Calculated properties

* TiCuAl5 (space group R3m, #160): DFT-HSE06 density of states within about 0.4 eV of the Fermi level 0.478 states/eV per atom
* Ni4Hg3Ge (space group Fmmm, #69): DFT-PBEsol density of states within about 0.4 eV of the Fermi level 0.617 states/eV per atom
* ZrNi2Ge3 (space group I4/mmm, #139), Bi substituting for Ge (Bi_Ge) (5-fold site), substituted fraction x = 1/12: rVV10 density of states within about 0.4 eV of the Fermi level 0.441 states/eV per atom
* ZrTi2V2N5 (110) surface (space group I4/mmm, #139), thickness t = 8.5 Å: DFT-HSE06 work function 2.8 eV